DFT results

[DFT-r2SCAN] κ-Hf9Mo4Fe: electron occupation of the 5d subshell per hafnium atom = 3.0, barycentre of the filled part of the Hf 5d band referenced to the Fermi energy = -1.69 eV, electron occupation of the 4d subshell per molybdenum atom = 5.3, barycentre of the filled part of the Mo 4d band referenced to the Fermi energy = -2.04 eV, electron occupation of the 3d subshell per iron atom = 7.0, barycentre of the filled part of the Fe 3d band referenced to the Fermi energy = -1.78 eV